Ba5Pa4O15 (P-3c1, #165) (compare: mixture) was studied in DFT-LDA, where its LDA equilibrium volume equals 16.35 Å³/atom and its E_f (LDA) equals -3.635 eV atom⁻¹.

ordered CsIn0.5Ga0.5F3 (R-3m, #166) was studied in HSE06 hybrid DFT, where its calculated min. direct gap equals 4.62 eV and its calculated band gap with SOC equals 4.60 eV.

Th7Ni3 (P63mc) was studied in r2SCAN meta-GGA, where its bulk modulus K equals 75 GPa.

MgB2C2 (Cmce) was studied in HSE06 hybrid DFT, where its calculated min. direct gap equals 2.02 eV.

HfNi6Si4 (P-6m2, #187) was studied in r2SCAN meta-GGA, where its average vacancy-set energy equals 1.29 eV.

Within r²SCAN+rVV10, CsNi4Sc16Ge4Te16 (P-6m2) is found to have a net magnetization of 0.00 Bohr magnetons per atom.

Within r²SCAN+rVV10, Cs3Ga3Te2S4 (C2/c) is found to have a formation energy of -1.11 eV atom⁻¹.

Within DFT-LDA, In2Ti3N4 (P-3m1, #164) is found to have a calculated band gap of 0.00 eV.

chalcopyrite CuBSe2 (I-42d) was studied in r²SCAN+rVV10, where its G equals 55 GPa and its Young's modulus E equals 139 GPa.

Within r2SCAN meta-GGA, KNa11Rh6F36 (P1) (remark: the magnetic order is undecided) is found to have a net magnetization of 0.11 Bohr magnetons per atom.

Within learned potential, on a structure that it relaxed and DFT didn't, a (0001)-oriented surface of MgNi8Pt19Ag6Au2 (P-3m1, #164) (slab: large) is found to have an O adsorption energy from a machine-learned potential (geometry optimized with that potential, not DFT) of 2.68 eV, an E_ads of OOH (MLIP energy and geometry, no DFT relaxation) of 4.54 eV and a machine-learning force field (MLFF) ΔE_ads(O) − ΔE_ads(OOH) after MLFF relaxation with no DFT refinement of -1.87 eV.

Sr6CrTi5IrV11O48 (P1, #1) was studied in r2SCAN meta-GGA, where its calculated band gap equals 0.93 eV.

Within r2SCAN meta-GGA, Y2HfN3 (Immm, #71) is found to have a mean atomic volume of 13.4 Å³/atom.

Ca3Mg5F16 (P21/c, #14) was studied in r²SCAN+rVV10, where its net magnetization equals 0.00 Bohr magnetons per atom.

Within r2SCAN meta-GGA, Mg5PtV12O36 (P-1) (remark: without LO-TO splitting) is found to have an ω_max(Γ) of 988 cm-1.

Within r2SCAN meta-GGA, Cu5Re2O10 (P-1, #2) is found to have a maximum on-site magnetic moment of 0.29 Bohr magnetons, a saturation magnetic polarisation Js of 0.04 T, a Fermi-level spin polarization magnitude of 91 % and a FM stabilisation energy against the most favourable competing order of 7 meV per magnetic atom.